Calculations on orthorhombic Pb3CO5 (Pnma) with a learned potential, on a structure that the potential relaxed and DFT didn't yield a ΔE_f with both energy and relaxation from an ML potential instead of DFT of -1.330 eV per atom and a MLP-predicted formation energy with respect to competing phases for a structure relaxed by the MLP only, without DFT of 7 meV atom⁻¹.